First-principles data

[AMSET in r2SCAN with spin-orbit coupling] AgErTe2 (P-421m): Seebeck coefficient with 10¹⁹ holes per cm³ at 600 K by AMSET = 355 μV/K